Calculations on HfSn4S6Se4 (P3m1) (+0.75% biaxial strain in the (0001) plane) with r²SCAN+D3(BJ) yield a lattice constant a of 3.740 Å, a lattice constant c of 30.08 Å, a density of 5.293 g/cm³, a mean distance to the nearest neighbour of 2.620 Å, a shortest distance from Se to its first shell of neighbours of 2.664 Å and a longest distance from Se to its first shell of neighbours of 2.683 Å.
With r2SCAN meta-GGA, we obtain for the lithium scandium platinum silicide LiScPtSi (#216) a lattice constant a of 6.180 Å, a density of 7.742 g/cm³, a mean distance to the nearest neighbour of 2.676 Å, a shortest distance from Si to its first shell of neighbours of 2.676 Å and a longest distance from Si to its first shell of neighbours of 2.676 Å.
With r2SCAN meta-GGA, we obtain for MgGeP2 (I-42d) a lattice constant a of 5.757 Å, a lattice constant c of 10.62 Å, a density of 3.000 g/cm³, a mean distance to the nearest neighbour of 2.382 Å and a mean distance from P to its 4 nearest neighbours of 2.434 Å. When MgGeP2 (sphalerite, F-43m) is measured, the density is 2.92 g/cm³ (298 K, X-ray).
With r2SCAN meta-GGA, we obtain for Ba₄SiGeS₄Se₄ (#6) a lattice constant a of 6.979 Å, a lattice constant b of 6.880 Å, a lattice constant c of 9.049 Å, a density of 4.413 g/cm³, a mean distance to the nearest neighbour of 2.505 Å and a β of the conventional cell of 108.7 °.